{"formula": "gaseous ZrBr", "case": "name: zirconium monobromide", "xc": "B2GP-PLYP-D3(BJ)//ωB97X-D3(BJ)", "remark": "the doublet is spin-contaminated, so the true gap may differ much; a ground state's spin is unsure", "electronic energy of the doublet relative to the quartet [eV]": 0.09}
{"formula": "Mg in place of one Mo atom 4.4 Å below the Mo(110) surface", "xc": "r2SCAN+rVV10 on rescaled rev-vdW-DF2 geometries", "remark": "the same calculation in rev-vdW-DF2 missed its lab check on pure metals", "energy to replace one molybdenum atom with magnesium using the elemental solids as reservoirs [eV]": 0.81}
{"formula": "paired Sc_Al and O_N substituents at the 180° DW on (101̄0) in wz-AlN", "case": "zigzag inversion domain boundary IDB*, charge state +1, defect at fractional coordinates (0.333, 0.667, 0) and (0.333, 0.667, 0.5) of the non-polar parent cell, one defect per 93 Å² of wall", "xc": "HSE06 on r2SCAN+rVV10 geometries", "remark": "not checked against measurements; uncorrected for its images' field, which can attract the wall", "binding energy of the defect to the domain wall, positive for attraction [eV]": 0.148, "absolute value of the defect energy difference between the two domains [eV]": 0.284}
{"formula": "TiCl4 adsorbed on hydroxylated rutile SnO2(110), with 4.7 terminal OH and 4.7 bridging OH per nm²", "case": "coverage 0.78 per nm², intact", "xc": "ωB97M-V//r2SCAN+rVV10", "remark": "not checked against measurements; depends on the slab's thickness", "electronic adsorption energy ΔE_ads, exothermic negative [eV]": -1.17}
{"formula": "W adatom on a free-standing 1H-WS₂ monolayer containing a single top-layer S vacancy", "case": "adatom arriving from the upper side, at its relaxed position, 80-atom periodic layer", "xc": "r2SCAN+rVV10", "ε_HOMO relative to E_vac on the atom's side [eV]": -4.95, "E_LUMO vs. vacuum level on the side with the atom [eV]": -4.21}
{"formula": "ZrS₂(1L)/Ga₂Se₃(1L) stack (polar Ga₂Se₃, α-In₂Se₃ prototype)", "case": "(1×1)/(1×1) heterostructure, polar layer lattice-matched by strain and polarized away from the ZrS₂ on its six-coordinate side", "xc": "HSE06 on r2SCAN+rVV10 geometries", "remark": "not checked against measurements", "valence-band offset ΔE_v (ZrS₂ minus polar layer) [eV]": -0.719, "valence band maximum of ZrS₂ relative to the vacuum level below the polar layer [eV]": -5.724, "CBM of ZrS₂ relative to the CBM of the polar layer [eV]": -0.557, "vacuum-aligned CBM of ZrS₂ (vacuum reference below the polar layer) [eV]": -3.718}
{"formula": "SiMe3(NEt2) adsorbed on amorphous SiO2 with 2.1 OSiMe3 and 2.1 OH per nm²", "case": "undissociated, 0.69 molecules/nm²", "xc": "r2SCAN+rVV10", "remark": "one small patch, and a learned potential made the glass; the surface is metastable, as it has a lower form", "Bader net charge on the adsorbed molecule or its fragments [e]": 0.00, "shift in the local vacuum level above the surface upon adsorption [eV]": 0.12}
{"formula": "the gas-phase dissociative ionization e⁻ + AlMe(OH)2 → AlMe(OH) + OH⁺ + 2 e⁻", "xc": "PBE0-D3(BJ)//ωB97X-D3(BJ)", "remark": "not checked against measurements", "thermodynamic threshold energy at 0 K [eV]": 18.25}
{"formula": "gas-phase reaction RuCpEt(CO)2 → RuCpEt(CO) + CO", "xc": "r2SCAN-D4//PBE0-D3(BJ)", "remark": "this method missed its lab check", "bond dissociation enthalpy, ΔH_298 [kJ/mol]": 174.4}
{"formula": "neutral Ti atom interacting with a neutral Rh atom in vacuum", "case": "lowest-energy state found, zero impact parameter, as a function of c.m. collision energy", "xc": "scalar-relativistic PBE0", "remark": "not checked against measurements", "minimum approach distance at an energy of 1 eV [angstrom]": 1.535, "minimum approach distance at an energy of 3 eV [angstrom]": 1.488, "minimum approach distance at an energy of 10 eV [angstrom]": 1.378, "minimum approach distance at an energy of 30 eV [angstrom]": 1.220, "minimum approach distance at an energy of 100 eV [angstrom]": 1.003, "minimum approach distance at an energy of 300 eV [angstrom]": 0.799}
{"formula": "zincblende ZnS", "case": "diffusion of S-site O via S vacancies, path: the lowest for long-range travel, charge 0", "xc": "PBEsol", "remark": "not checked against measurements", "migration energy ΔE_m [eV]": 2.60}
{"formula": "wurtzite AlN with Mg on 25% of the cation sites and Hf on 25% of the cation sites, with the dopants confined to every second basal plane", "case": "stress-free, Al24Mg12Hf12N48 cell", "xc": "LDA", "remark": "the same calculation in r2SCAN+rVV10 missed its lab check", "high-frequency dielectric constant perpendicular to the c axis": 5.57, "optical dielectric constant along the c-axis": 5.87}
{"formula": "Ru(cyclo[CCHCHCHCHCH])(chd) adsorbed on Ru(0001) precovered with 1.3 C6H6 per nm²", "case": "1.59 nm² cell, chd: 1,3-cyclohexadiene", "xc": "optB88-vdW//rev-vdW-DF2", "remark": "the same calculation in rev-vdW-DF2 missed its lab check on clean surfaces", "formation energy w.r.t. Ru(s) + CH₄(g) + H₂(g) [eV]": 10.77, "coverage-induced change in adsorption energy from the clean surface (positive if weaker) [eV]": 0.56}
{"formula": "Ni(tmeda)Cl adsorbed on Si-terminated NiSi2(111)", "case": "tmeda: tetramethylethylenediamine", "xc": "rev-vdW-DF2", "net adsorbate charge (Bader partitioning of the electron density) [e]": -0.48, "ΔΦ (after minus before adsorption) at one adsorbate per 1.54 nm² [eV]": -1.38, "highest harmonic vibrational frequency of the adsorbate [cm⁻¹]": 3055}
{"formula": "In–N bond cleavage in In(OH)₂(H₂O)-NHIn(OH)₂(H₂O) (a cluster model of InN) by OH⁻ in aqueous solution", "case": "3 extra explicit H2O, [etchant] = 1 M, hydrolysis pathway", "xc": "B3LYP-D4/C-PCM", "remark": "this method missed its lab check; the metal has fewer neighbors than in many solids, so may react far more easily than its film; the metal may hold too few waters; ωB97M-V's barriers on metals are below measured ones; forms with a further bridge, which can be much lower, were left out", "ΔG(lower → upper point) at T = 25 °C using the barrier-determining pair from ωB97M-V [kJ/mol]": 57.0}
{"formula": "the intermediate in the aqueous cleavage of the Si-H bond of Si(OSiH3)(SiH3)2-H (a cluster model of silicon's native oxide) by HF", "case": "3 further explicit waters, etchant at 1 mol/L, associative path; at this point: adduct", "xc": "ωB97M-V/SMD//B3LYP-D4", "Si-H Wiberg bond order (bond to the leaving group)": 0.89, "IAO-derived charge of the silicon center [e]": 0.76, "IAO charge q(H) of the leaving atom [e]": -0.17, "Si–F Wiberg index for the newly created bond": 0.41}
{"formula": "hydrogen-covered 4H-SiC(112̄0)", "case": "reaction SiCl2(g) + H* → SiHCl2* (insertion in a surface bond) at a surface Si atom, slab model with a 1.07 nm² lateral cell", "xc": "rev-vdW-DF2//r2SCAN+rVV10", "remark": "not checked against measurements", "adsorption energy before reaction (negative if bound) [eV]": -0.54, "reaction energy with the separated reactants as the zero of energy, to the product [eV]": -1.38}
{"formula": "bare NiAl(110)", "case": "surface Al atom (bonded to 6 Ni and 2 Al, and to O of the adsorbate; 0.2 Å above the adsorbate-free surface's top heavy atom) beside reacted MoOCl4 (split into Cl3MoO (on Al and Ni) and Cl (on Al and Ni)), coverage 1.08 per nm²", "xc": "r2SCAN ΔSCF on r2SCAN+rVV10 geometries", "remark": "its lab check passed, but had no case like this; its calibration, in a metal, may not carry over; other products may be lower", "Al 2p3/2 BE (vs. E_F, one-point calibration to experiment) [eV]": 72.94}
{"formula": "cleavage of chlorine from surface-bound SiHCl₃, with SiHCl₂ and Cl both staying adsorbed, on C54-TiSi₂(111) terminated by silicon", "xc": "rev-vdW-DF2", "remark": "this method missed its lab check; an adsorbed state has a lower form, perhaps behind a barrier; a pose with a barely broken bond is lower; a lower path, on which other bonds change too, may exist", "E_a from the adsorbed reactant [eV]": 0.61}
{"formula": "solid Sc(C8H16B)(C5HMe4)2 (C8H16B has SMILES [BH2-]1C2CCCC1CCC2, C5HMe4 has SMILES Cc1c(C)c(C)[cH-]c1C)", "case": "molecular crystal, space group P-1, 4 formula units per primitive cell, an ordered model of a disordered crystal", "xc": "r2SCAN-D4//rev-vdW-DF2", "remark": "the same calculation in rev-vdW-DF2 missed its lab check on differences between like compounds", "electronic sublimation energy (no vibrational corrections) [kJ/mol]": 126.9, "latent heat of sublimation at 298 K, estimated by subtracting 2RT from the static energy [kJ/mol]": 121.9, "D4 dispersion correction to the static sublimation energy [kJ/mol]": 91.0}
{"formula": "the reaction TiNBr3* → TiNBr2* + Br* on N/Ti-terminated TiN(100)", "xc": "r2SCAN+rVV10//rev-vdW-DF2", "remark": "the same calculation in rev-vdW-DF2 missed its lab check", "E_a from the adsorbed reactant [eV]": 0.52}
{"formula": "CH3C(CH)CH3 adsorbed on Rh(111)", "xc": "rev-vdW-DF2", "net adsorbate charge (Bader partitioning of the electron density) [e]": -0.19, "ΔΦ (after minus before adsorption) at one adsorbate per 1.01 nm² [eV]": -0.76, "highest harmonic vibrational frequency of the adsorbate [cm⁻¹]": 2996}
{"formula": "bare W(110) surface", "case": "Cl atom (in ClMo; bonded to Mo, and to 2 W of the surface) of the adsorbed product of the step MoCl3* → MoCl2* + Cl* (earlier: MoCl5 dissociates at its bond to Cl, then the fragment gives Cl to the face), adsorbed at a surface density of 0.88 × 10¹⁴ per cm²", "xc": "RPBE ΔSCF on r2SCAN+rVV10 geometries", "remark": "its lab check passed, but had no case like this; one Cl had left the Mo atom beforehand, which the equation doesn't show; the product may have lower forms", "Cl 2p3/2 BE (vs. E_F, one-point calibration to experiment) [eV]": 198.85}
{"formula": "gas-phase reaction of RhCl(CO) with H₂O giving the oxidative-addition product RhH(OH)Cl(CO)", "xc": "PBE0-D3(BJ)//ωB97X-D3(BJ)", "remark": "the same calculation in ωB97M-V missed its lab check on transition metals' reaction enthalpies", "Δ_rH(298 K) [kJ/mol]": -2.0}
{"formula": "Si–Si bond rupture in aqueous medium with HF as the etching species (silicon represented by the cluster Si(SiH₃)₂F–SiH₃)", "case": "3 additional explicit water molecules, 1 M etchant, associative mechanism", "xc": "LC-ωPBE-D3(BJ)/SMD//B3LYP-D4", "remark": "this method missed its lab check; the vibrations don't confirm a saddle", "effective activation Gibbs energy at 25 °C (maximum rise above the lowest preceding minimum, reactants included) [kJ/mol]": 104.5, "log10 of the reaction rate per bond in 1/s from the Eyring equation at 25 °C with 1 M etchant": -5.5}
{"formula": "amorphous 10:1:1 indium-gallium-zinc oxide", "case": "In atom (bonded to 6 O; to 5 O without the defect; 3.04 Å from the defect) at an O vacancy holding one H (charge -1; as H on metal; the missing O was bonded to 4 In; nearest metals In at 1.7 Å, In at 1.9 Å, In at 2.2 Å, In at 3.1 Å and In at 3.7 Å)", "xc": "HSE06 on r2SCAN geometries", "remark": "such values missed their lab check, which had only other elements; a learned potential made the glass; it may ionize in a larger cell; metals trap two of the electrons, and in HSE06 such forms are almost never as stable as charge +1", "C_Q (e²qQ/h) of ¹¹⁵In [MHz]": -288}
{"formula": "hydroxylated (0001) surface of wurtzite ZnO with 5.6 bridging OH groups per nm²", "case": "surface O atom (bonded to 2 H and Zn; donating an H bond to Cl, donating an H bond to O; 0.7 Å above the adsorbate-free surface's top heavy atom) beside reacted SiCl4 (split into Cl3Si (on O) and Cl (on Zn)), adsorbed at a surface density of 0.92 × 10¹⁴ per cm²", "xc": "r2SCAN ΔSCF on r2SCAN+rVV10 geometries", "remark": "its lab check passed, but had no case like this; the slab has an unscreened polarization field; the slab's own field lowers the top's lines by roughly 0.2 eV against the substrate's; other products may be lower", "O 1s core ionization energy (relative to the vacuum level of the surface with no adsorbate, calibrated using one experimental peak) [eV]": 536.36, "ΔE_B(O 1s) relative to the substrate line [eV]": 3.09, "O 1s core-level shift excluding final-state screening, relative to the same line of the substrate [eV]": 1.25}
{"formula": "aqueous half-reaction [VOF2(HF)2(H2O)]⁺ + e⁻ ⇌ [VF4(H2O)2]", "xc": "LC-ωPBE-D3(BJ)/SMD//B3LYP-D4 with no outer waters and a literature proton hydration energy", "remark": "the same calculation in ωB97M-V/SMD missed its lab check; the method's mean absolute error on like measurements is 0.44 V", "E⁰ vs. standard hydrogen electrode [V]": 2.89}
{"formula": "gaseous ZrF4(NH2Me)", "xc": "PBE0-D3(BJ)", "permanent electric dipole moment [D]": 5.44, "HOMO energy, E_HOMO [eV]": -9.41, "computed HOMO-LUMO energy gap [eV]": 8.68, "zero-point energy (ZPE) [kJ/mol]": 198.7, "molar entropy under standard conditions of pressure, 298 K [J/(mol K)]": 420, "harmonic IR peak position of the most intense band [cm⁻¹]": 647}
{"formula": "boron-doped wurtzite Ga₀.₇₅Sc₀.₂₅N (8.33% of cation sites)", "case": "stress-free, single Ga₃₂Sc₁₂B₄N₄₈ special quasirandom structure, collective polarization reversal through the hexagonal-BN-like intermediate", "xc": "PBEsol", "P_s = ΔP/2 along the c axis [μC/cm²]": 126.6}
{"formula": "H segregant at the Ta-terminated Ir(111)/WC-type TaN(0001) coincidence interface", "case": "1 solute per 1.02 nm², 16:13 surface unit cell match, twist angle 13.9°, TaN strain 2.7% and 2.7%", "xc": "RPBE", "remark": "not checked against measurements; an idealized interface, with no sites tried inside the TaN", "minimum segregation energy over all sites, relative to an interstitial site in bulk Ir (negative if bound) [eV]": -1.16}
{"formula": "SiHI2 adsorbed on Si-terminated NbSi2(10-12) precovered with 6.5 Br per nm²", "case": "1.53 nm² cell", "xc": "RPBE//rev-vdW-DF2", "remark": "the same calculation in rev-vdW-DF2 missed its lab check on clean surfaces; the surface itself rearranges; the layer rearranges into a higher form than its reference, and a lower one may exist; an adsorbed state may be short-lived", "coverage-induced change in adsorption energy from the clean surface (positive if weaker) [eV]": 1.71}